[HSE06] CuSiAsS (R3m, #160) (remark: without LO-TO splitting): highest Γ-point phonon frequency = 579 cm⁻¹
[r²SCAN] ordered CaZnSe0.5Te1.5 (Cm, #8) (remark: without LO-TO splitting): highest Γ-point phonon frequency = 231 cm⁻¹
[r²SCAN] CuIn2AsSe2 (I-4m2, #119), (001) plane strained biaxially by +3%, remaining dimensions unchanged (remark: without LO-TO splitting): highest Γ-point phonon frequency = 204 cm⁻¹
[PBEsol] SnGeSi6 (Pmm2), at 1 GPa (remark: without LO-TO splitting): highest Γ-point phonon frequency = 484 cm⁻¹